Calculated properties

| crystal | symmetry | system | theory | remark | result |
|---|---|---|---|---|---|
| hcp Co | P63/mmc | +3.6% biaxial strain in the (0001) plane, other dimensions held | DFT (PBEsol) | - | mean nearest-neighbour (NN) spacing 2.465 Å; shortest Co nearest-neighbour distance 2.465 Å; longest Co bond length in the first coordination shell 2.543 Å |
| CdMg4O5 | Cm | - | DFT (PBEsol) | - | average of the 4 shortest interatomic distances from the Mg site 1.982 Å |
| cobalt carbonate | #167 | - | DFT (PBEsol) | doubtful: the gap is so narrow that the bands may be crossed or inverted | computed Eg 0.14 eV |
| NbZrHfN3 | #44 | -1% uniaxial strain along [100] | PET-MAD-S 1.6 (machine-learned potential) | - | cell volume per atom 11.5 Å³ per atom |
| Hg2AuPtGe2 | #166 | - | RPBE | - | mean density of states in a window of roughly ±0.2 eV centred on EF 0.424 states/eV per atom |
| Nowotny–Juza lithium zinc phosphide | - | +0.75% uniaxial strain along [110] | GW (G0W0@PBE) | - | computed minimum vertical band gap 2.388 eV |
| MgSn5O6 | P4mm | +1.6% biaxial strain in the (001) plane, other dimensions held | PBE+D3(BJ) | - | computed minimum vertical band gap 1.565 eV |
| Y3GeF5 | P-62m | - | PET-MAD-S 1.6 (machine-learned potential) | - | enthalpy of formation -3.32 eV per atom |